First-principles data

Pt2Ni3Cu2Al7 in Amm2 by DFT (PBEsol) => electronic density of states near the Fermi level (within about 0.4 eV) 0.270 states/eV per atom
Y2Al(001) surface in Pnma, film 18.7 angstroms in thickness by r2SCAN meta-GGA (remark: doubtful: it includes the strain energy of another functional's geometry) => surface energy 1.32 J m⁻²
Mg2ZnCdS3Se in Amm2 by DFT (PBEsol) => density 3.622 g/cm^3, mean NN distance 2.428 Å, cell parameter a 4.020 Å, b lattice parameter 8.094 Å, unit cell dimension c 11.31 Å, average distance between Cd and its 4 nearest neighbours 2.539 Å
Pt2Bi3Te in P-3, Se on the Te site, site fraction 1/6 by HSE06 hybrid DFT => ΔE_sub 0.16 eV
Ti2MnFePt2Al2 in P-4m2, Co on the Fe site, site fraction 1/4 by r2SCAN meta-GGA => electronic density of states near the Fermi level (within about 0.4 eV) 0.243 states/eV per atom, spin polarization around the Fermi energy 43.53 %, total magnetic moment per cell 4.999 μB, maximum local spin moment 1.765 μB
Hf4Zr3TiO4 in Cm by r2SCAN meta-GGA => V/N 15.2 Å³/atom
Mn4Fe2PtNi3(110) surface in P4mm, film 6.0 angstroms in thickness by HSE06 hybrid DFT => calculated electronic band gap 0.00 eV
Zr3Co8In in P3m1, Hf on the Zr site (next to 12 Co and 4 Zr), dopant: Hf, 11.1% by DFT (PBEsol) => electronic density of states near the Fermi level (within about 0.4 eV) 1.261 states/eV per atom, spin polarization around the Fermi energy -23.97 %, total magnetic moment per cell 13.55 μB, maximum local spin moment 0.765 μB
FePt2(001) surface in I4_1/amd, film 17.2 angstroms in thickness by HSE06 hybrid DFT (remark: doubtful: the cells may be in different spin or electronic states, so their differences needn't come from the stated change) => net spin moment 1.43 Bohr magnetons per atom
CaIn2Ge2(11-20) surface in P-3m1, film 4.4 angstroms in thickness by r²SCAN+D3(BJ)-ATM => conduction band minimum below the vacuum level 3.89 eV
CaZnSi in P6_3/mmc, neutral vacant Si site, 24-site supercell by DFT-LDA => electronic density of states near the Fermi level (within about 0.4 eV) 0.347 states/eV per atom
Cu3Zn in P6_3/mmc, Al on the Zn site, site fraction 1/6 by BEEF-vdW (remark: doubtful: it includes the strain energy of another functional's geometry) => ΔE_sub -0.51 eV